With r2SCAN+rVV10, we obtain for the W/o-Hf0.5Zr0.5O2/W stack in short circuit ((001)-oriented Pca2_1 film, (110)-oriented metal) (8 cation planes thick, ordered alloy, bcc W strained to the oxide's in-plane lattice, abrupt single-domain model, P relative to fluorite (cubic), top W electrode with its interface plane replaced by Ru, P toward the top interface) (remark: not checked against measurements; an electrode reconstructed) a top-interface electron Schottky barrier shift with respect to the unmodified interface of 0.44 eV.
With RPBE on r2SCAN+rVV10 geometries, we obtain for a short-circuited TiN(111)/Hf0.5Zr0.5O2(001)/TiN(111) capacitor with a polar Pca2_1 film and Ti-terminated electrodes (thickness 8 cation planes, ordered alloy, rock-salt TiN strained to the film's in-plane lattice, abrupt single-domain, P relative to the cubic fluorite reference, Ta in place of the metal of the top interface's first electrode plane, P oriented away from the top interface) (remark: not checked against measurements; the film became distorted at an interface; the reference film became distorted at an interface) a top-interface electron Schottky barrier shift with respect to the unmodified interface of 0.04 eV.
Calculations on a short-circuited Mo(110)/wurtzite Al0.67Sc0.33N(0001)/Mo(110) capacitor (8 cation planes thick, ordered alloy with zigzag chains of the rarer cation, bcc Mo strained to fit the film, abrupt single-domain model, with Al in place of the metal of the electrode's first plane at its top interface, polarized away from the top interface) with PBEsol on r2SCAN+rVV10 geometries (remark: not checked against measurements; an electrode reconstructed) yield a top-interface electron Schottky barrier shift with respect to the unmodified interface of -0.31 eV.